First-principles data

Fe2UI8 (C2/m, #12) / r2SCAN+U+rVV10 / nearest-neighbour bond length d(Fe–I): 2.54 Å / nearest-neighbour bond length d(U–I): 3.00 Å